{"formula": "Ga2Pd7Ba3", "sg": "R-3m, No. 166", "xc": "r2SCAN", "reflectance (450 nm) [%]": 50, "reflectance (550 nm) [%]": 49, "reflectance (633 nm) [%]": 50, "reflectance (650 nm) [%]": 50}
{"formula": "Ga3ZnSc3Ge2", "sg": "P-62m, No. 189", "xc": "r2SCAN", "resistivity times mean free path along worst axis [×10⁻¹⁶ Ω m²]": 25.5}
{"formula": "Cs2Ti2O5 (cesium dititanate)", "sg": "C2/m, No. 12", "xc": "r2SCAN", "distance to the next valence band [eV]": 0.06}
{"formula": "UNa2Te3", "sg": "C2/m, No. 12", "xc": "r²SCAN+rVV10", "net moment [μB per atom]": 0.3}
{"formula": "Ca3Ag9Al2", "sg": "Immm", "xc": "r2SCAN", "states at the Fermi level per eV per atom of its element (Ca 3d)": 0.37, "states at the Fermi level per eV per atom of its element (Ag 4d)": 0.043, "states at the Fermi level per eV per atom of its element (Al 3p)": 0.75}
{"formula": "PuNa3Cl8", "sg": "P2, No. 3", "xc": "r²SCAN+rVV10", "calculated least direct gap [eV]": 0.96}
{"formula": "PtPd2Ba", "sg": "R-3m, No. 166", "xc": "r2SCAN", "states at the Fermi level per eV per atom of its element (Ba 5d)": 0.14, "states at the Fermi level per eV per atom of its element (Pd 4d)": 0.69, "states at the Fermi level per eV per atom of its element (Pt 5d)": 0.97}
{"formula": "PtZnF6", "sg": "P-31c, No. 163", "xc": "r2SCAN", "shear modulus [GPa]": 28.0, "Young's modulus [GPa]": 71.3, "Poisson ratio": 0.27, "density [g/cm³]": 6.41, "hydrostatic bulk modulus [GPa]": 50.5, "universal anisotropy index": 0.72, "experiment": "PtZnF6 (LiSbF6 type, R-3): density 6.31 g/cm³ (powder)"}
{"formula": "Ni7CaO12", "sg": "Im-3, No. 204", "xc": "r²SCAN+U", "mean Bader basin volume (Ca) [Å³]": 10.7, "mean Bader basin volume (Ni) [Å³]": 7.5, "mean Bader basin volume (O) [Å³]": 10.0}
{"formula": "TcAgLi2Cl8", "sg": "C2/m, No. 12", "xc": "r2SCAN", "mean Bader basin volume (Li) [Å³]": 3.9, "mean Bader basin volume (Ag) [Å³]": 17.7, "mean Bader basin volume (Tc) [Å³]": 12.3, "mean Bader basin volume (Cl) [Å³]": 30.5}
{"formula": "KPt4B4", "sg": "I4/m", "xc": "r2SCAN", "interband ε2 (3 eV)": 14, "interband ε2 (5 eV)": 5.2}
{"formula": "HfPu2Li3Se6", "sg": "C2/m, No. 12", "xc": "r2SCAN", "field gradient Vzz (Hf) [×10²¹ V/m²]": -4.10, "field gradient's asymmetry (Hf)": 0.14, "quadrupole coupling size (Hf) [MHz]": 334, "highest NQR line (Hf) [MHz]": 71.4}
{"formula": "Hf3Cu2Ge3", "sg": "Cmcm", "xc": "r2SCAN", "states at the Fermi level per eV per atom of its element (Hf 5d)": 0.78, "states at the Fermi level per eV per atom of its element (Cu 3d)": 0.14, "states at the Fermi level per eV per atom of its element (Ge 4s)": 0.019, "states at the Fermi level per eV per atom of its element (Ge 4p)": 0.18}
{"formula": "RbSi2BO6", "sg": "P2_12_12_1, No. 19", "xc": "r2SCAN", "mean electron mass [electron masses]": 0.52}
{"formula": "CoMn3B4", "sg": "Pm, No. 6", "xc": "r2SCAN", "bulk modulus [GPa]": 260}
{"formula": "LaNi2Ir", "sg": "R3m", "xc": "r2SCAN", "states at Fermi level with spin-orbit coupling [per eV per atom]": 0.62, "cohesive energy with spin-orbit coupling [eV/atom]": 5.22}